Within HISS, InPd2Mg [Fm-3m] is found to have a V/N of 17 Å3/atom.

Within SCAN+rVV10, Cu4PdSr [P-6m2] is found to have a theoretical energy band gap of 0.0 eV.

CuRuZrMg [P4mm] was studied in DFT (PBEsol), where its theoretical energy band gap equals 0.0 eV.

SrNiAuZn2 [Cmcm] was studied in HSEsol, where its density of states within about 0.4 eV of the Fermi energy equals 0.397 states/eV per atom, its arithmetic mean of the Voigt and Reuss shear moduli equals 20.58 GPa, its Young's modulus E in the Hill approximation equals 56.70 GPa, its highest Gamma-point phonon wavenumber of the calculated cell equals 219.2 cm-1, its isotropic Poisson ratio (VRH) equals 0.377 and its longitudinal sound speed in the polycrystalline material equals 3.558 km/s.